1. tetragonal Cu6Sr2As5 [I4/mmm], (107) surface plane: r2SCAN meta-GGA γ_surf 0.46 J/m2
2. Ba2As2S5 [Pca21]: r2SCAN+rVV10 E_f -1.31 eV atom⁻¹
3. Mg4Ag3Sn [Im-3m], (111) surface: r2SCAN meta-GGA γ_surf 0.82 J/m2
4. RbEr2Cu3Se5 [Cmcm], (001) surface: r2SCAN meta-GGA γ_surf 0.39 J/m2
5. Pb2Ti3O8 [C2/m], Mn on Ti's site: the study of a defect (r2SCAN+rVV10, against HSE06's band edges) defect formation energy for a midgap Fermi level, minimized over the allowed atomic chemical potentials -0.34 eV, mid-gap defect formation energy minimised over sites and allowed chemical potentials -0.34 eV
6. tetragonal Ni4Ca3Ge4N3 [I4/mmm]: r2SCAN meta-GGA shear modulus μ 56 GPa, modulus of elasticity 145 GPa
7. monoclinic Ti15Hf8AgO48 [Cm]: r2SCAN meta-GGA cell volume per atom 11.5 A^3/atom
8. tetragonal Ga3Hg8Cu4AgS16 [I-4]: r2SCAN meta-GGA shear modulus μ 20 GPa, modulus of elasticity 55 GPa
9. hexagonal Ni2Co3Y [P6/mmm]: r2SCAN meta-GGA elongation of the equilibrium morphology 1.14, flatness of the Wulff polyhedron 1, dominant facet family's share of the equilibrium crystal shape (ECS) area 32 %, Wulff-averaged surface energy 2.06 J/m2, formation energy of a 5 nm nanoparticle 0.070 eV atom⁻¹, sphericity of the Wulff shape 0.97
10. tetragonal MnCd4Te5 [I-4]: r2SCAN+rVV10 compression modulus 43 GPa
11. tetragonal InCu2BTe4 [I-4]: r2SCAN meta-GGA E_f -0.10 eV atom⁻¹
12. NaAcS2 [I41/amd]: r2SCAN meta-GGA E_f -2.11 eV atom⁻¹
13. tetragonal Al7CuSr2 [P-4m2]: r2SCAN+rVV10 elongation of the equilibrium morphology 1.05, flatness of the Wulff polyhedron 1, dominant facet family's share of the equilibrium crystal shape (ECS) area 22 %, Wulff-averaged surface energy 1.10 J/m2, formation energy of a 5 nm nanoparticle -0.068 eV atom⁻¹, sphericity of the Wulff shape 0.96
14. NiNb3S6 [P6322], (0001) surface: r2SCAN meta-GGA WF 4.95 eV
15. tetragonal Al2SiTe [I-42d]: r2SCAN+rVV10 compression modulus 60 GPa
16. orthorhombic Cr2Mg28AgCaO32 [Fmm2]: HSE06 hybrid DFT cell volume per atom 9.7 A^3/atom
17. orthorhombic GaRh3Mg3 [Cmmm], (100) surface plane: r2SCAN meta-GGA γ_surf 1.45 J/m2
18. monoclinic Ba5Nb2O11 [C2/c]: r2SCAN+rVV10 volumetric mass density 6.07 g/cm3, energy relative to competing phases -8 meV per atom, atomisation energy per atom 6.15 eV atom⁻¹
19. Sr4ZrRu3O12 [C2/m]: HSE06 hybrid DFT calculated electronic band gap 1.40 eV
20. tetragonal CdHg4Te5 [I-4m2]: r2SCAN+rVV10 volumetric mass density 7.43 g/cm3, energy relative to competing phases 2 meV per atom, atomisation energy per atom 1.91 eV atom⁻¹, DOS at the Fermi level 0.00 per eV per atom
21. cubic ReWTa2 [Fm-3m], (110) surface plane: r2SCAN meta-GGA γ_surf 3.32 J/m2
22. monoclinic YTaAs2O12Se [Cc]: r2SCAN meta-GGA cell volume per atom 16.9 A^3/atom
23. PbIn2S4 [Pnma]: r2SCAN meta-GGA compression modulus 63 GPa
24. rhombohedral Sm2C3N6 [R-3c]: r2SCAN meta-GGA shear modulus μ 18 GPa, modulus of elasticity 51 GPa
25. orthorhombic AlScN2 [Pna21]: r2SCAN meta-GGA cell volume per atom 12.1 A^3/atom
26. tetragonal MoLa2O5 [P4/m]: r2SCAN meta-GGA volumetric mass density 6.19 g/cm3, energy relative to competing phases -4 meV per atom, atomisation energy per atom 6.65 eV atom⁻¹
27. monoclinic SnBaO3 [C2/c]: r2SCAN, of the electrons alone, at long wavelengths refractive index anisotropy (Δn) 0.105, optical index n 1.797; vs lab value: SnBaO3 (cubic perovskite, Pm-3m): refractive index = 2.09 (single crystal, at 600 nm)
28. triclinic Pd13Te2 [P-1], (-211) surface plane: r2SCAN meta-GGA WF 4.96 eV
29. tetragonal PbZn11 [I41/amd]: r2SCAN meta-GGA E_f 0.03 eV atom⁻¹
30. orthorhombic Ni4TbSi [Cmmm], (131) surface plane, NM calculation: r2SCAN meta-GGA γ_surf 1.98 J/m2
31. tetragonal Zn2NiTi3 [P4/mmm]: r2SCAN meta-GGA shear modulus μ 53 GPa, modulus of elasticity 141 GPa
32. hexagonal CdHf4C3 [P63/mmc], (0001) surface plane: r2SCAN meta-GGA γ_surf 1.61 J/m2